CdHgSeTe (P3m1, #156) by SevenNet-0 (machine-learned potential) → formation energy from the elements -0.36 eV/atom